[PBE0-D3(BJ)/SMD//B3LYP-D4] the aqueous cleavage of the Ge-N bond of GeF3-NHGe(OH)3 (a cluster model of the oxidised surface of a nitride of Ge) by HF with H3O⁺, 3 further explicit waters, etchant at 1 mol/L, its parts already together, associative path (remark: this method missed its lab check; no saddle was found, so a constrained structure stands in for it): Gibbs energy of the fourth transition state relative to the separated reactants (Ge-N breaks, 25 °C) = -8.9 kJ/mol